compound & space group & method & remark & energy of mixing from WAlS4 and WAlSe4 in the Cmmm structure [meV/atom] \\
\hline
WAlSe$_{3}$S & #38 & HSE06 hybrid DFT & doubtful: the cell and its end members may not have kept one structure & -38.34 \\